SnSiGeO6 (P1), neutral O vacancy (site 1 of 6), 27-atom cell, from the pure elements; PBE+D3(BJ) (remark: doubtful: it includes the strain energy of another functional's geometry); formation energy E_f: 3.37 eV